Simulation summary

Calculations on a neutral C vacancy in HfZrC (P3m1) (27-atom cell) with r²SCAN yield an average outward relaxation of the first-neighbor shell around the defect of 0.060 Å and a largest displacement of a host atom of 0.063 Å.
Calculations on Pb3SSe2 (100) (P21/m, monoclinic) (14.8 Å thick) with HSEsol yield a calculated energy gap of 1.16 eV.
Calculations on the (100) surface of barium magnesium arsenide (Ba2MgAs2) (Cmc21, orthorhombic) (4.5 Å thick) with PBEsol yield a calculated energy gap of 1.05 eV.
With PBEsol, we obtain for a substitutional lead impurity at the nickel site in gamma′-Ni3Al (4.17% Pb doping) a near-Fermi-level density of states (DOS, window half-width ≈ 0.4 eV) of 0.931 states/eV per atom, a spin polarisation in the vicinity of the Fermi level of -6.89 %, a total spin magnetic moment of the cell of 1.314 μB and a maximum atom-resolved spin moment of 0.103 μB.
With r²SCAN+D3(BJ), we obtain for yttrium indium iodide (YInI6) (C2, monoclinic) an average volume per atom of 41.6 Å^3/atom.
Calculations on a neutral iron-on-iridium antisite (site 3 of 7) in intermetallic Fe3Ir13 (Amm2, orthorhombic) (32-atom supercell, Ir-rich conditions) with r²SCAN+rVV10 (remark: doubtful: it includes the strain energy of another functional's geometry) yield a defect formation energy of 0.03 eV.
Calculations on a substitutional strontium impurity at the calcium site in intermetallic CaNi3Al2 (P6/mmm, hexagonal) (site fraction 1/6) with r²SCAN yield a length of lattice vector a of 5.267 Å, a c of 3.753 Å, a mean dopant–neighbour distance over the 18 closest atoms of 3.201 Å and a relative change in volume per atom of 0.976 %.
With r²SCAN, we obtain for Ti substituting for Pt in CoPt3 (Pm-3m) (1 in 24) a length of lattice vector a of 3.869 Å, a mean dopant–neighbour distance over the 12 closest atoms of 2.711 Å and a relative change in volume per atom of -0.082 %.